ordered Mg₀.₇₅Zn₀.₂₅O (space group Pmmm, No. 47) | LAK | calculated Eg^dir 4.526 eV
WZr₃Te₈ (space group P6̄m2, No. 187) | rVV10 | calculated VBM–CBM gap 0.00 eV
Pd₃Ge (space group Fm3̄m, No. 225), at 15 GPa | DFT (PBEsol) | calculated VBM–CBM gap 0.00 eV
GaAl₅P₃As₃ (space group P3m1, No. 156), +2% biaxial strain in the (0001) plane | PBEsol+D3(BJ) | calculated Eg^dir 1.279 eV